First-principles data

Compound  Space group  Method  Average distance d_avg from La to the 3 nearest atoms [Å]  Average distance d_avg from Sc to the 3 nearest atoms [Å]
La2Sc2N2O3  Cm  HSE06 hybrid DFT  2.346  2.126
LaSc3N2O3  Cm  HSE06 hybrid DFT  2.341  2.108